DFT results

| Compound | Symmetry | Functional | Mean atomic volume [Å3/atom] |
|---|---|---|---|
| Si3B4 | P2/m | r2SCAN | 13 |